DFT results

Task: estimate the SevenNet-0 (machine-learned potential) result for orthorhombic Pt3NiS4 [Pmmm, no. 47].
Answer: formation enthalpy -0.41 eV/atom

Task: estimate the PW91 result for trigonal Sc9B3InSn2 [P-3m1, no. 164].
Answer: formation enthalpy -0.59 eV/atom